Compound  Theory  Remark  Thermodynamic energy threshold E<sub>thr</sub> at 0 K [eV]
gas-phase dissociative ionization e⁻ + ZrCp(NH2) → ZrCp + NH2⁺ + 2 e⁻  CCSD(T)//ωB97X-D3(BJ)  not checked against measurements; a ground state's spin is unsure  15.63